First-principles data

ordered Mn2Ga0.5Al0.5B2 in C2/m, no. 12 by LDA → DOS near E_F (about ±0.2 eV) 0.689 states/eV per atom, spin polarization near E_F 21.73 %, largest local magnetic moment (spin contribution) 0.323 μ_B
Ba2Mn3As2O2 in I4/mmm by r²SCAN (remark: not the ground state; doubtful: it includes the strain energy of another functional's geometry) → formation energy from the elements -1.4 eV atom⁻¹
Cr3Mn3Zn2C2 in P4mm, no. 99 by revPBE → DOS near E_F (about ±0.2 eV) 0.936 states/eV per atom, spin polarization near E_F 16.96 %, largest local magnetic moment (spin contribution) 2.517 μ_B
CdMn3Se4 in P3m1, no. 156 by PBE0 → net magnetic moment μ 1.9 μ_B/atom
ordered ZnS0.5Se0.5 in P3m1, no. 156, [11-20] axis strained by +1.5%, remaining dimensions unchanged by PBE → energy relative to the unstrained structure 1.420 meV atom⁻¹, axial stress under uniaxial loading (tensile positive) 1.516 GPa
ordered Ga0.5Al0.5Bi in P3m1, no. 156, [0001] axis strained by -2.4%, remaining dimensions unchanged by PBEsol → mean nearest-neighbour distance 2.718 Å, shortest Bi–X distance (X in the first shell) 2.711 Å, largest Bi–ligand distance in the first coordination shell 2.727 Å
GeSb2STe3, nanosheet, -1.5% in-plane uniaxial strain perpendicular to the shortest lattice vector by HSE03 → calculated direct band gap 0.518 eV
Sc6InN7 in R-3m, +0.75% uniaxial strain along [11-20] by PBE → unit cell dimension c 54.86 Å, theoretical density 4.851 g/cm3, mean nearest-neighbour distance 2.261 Å, shortest Sc–X distance (X in the first shell) 2.240 Å, largest Sc–ligand distance in the first coordination shell 2.281 Å, mean transverse normal strain -0.147 %